{"formula": "potassium neodymium tungstate", "sg": "C2/m, no. 12", "xc": "DFT-HSE06", "ΔH_f [eV/atom]": -2.56}
{"formula": "Nb₁₃Pd₃", "sg": "R3̄m, no. 166", "xc": "DFT-r2SCAN", "ΔH_f [eV/atom]": -0.11}
{"formula": "Ba2SmCu4O8", "sg": "Cmmm", "xc": "DFT-r2SCAN", "ΔH_f [eV/atom]": -1.89}
{"formula": "ScTiSb", "sg": "P4/nmm, no. 129", "xc": "DFT-r2SCAN", "ΔH_f [eV/atom]": -0.81}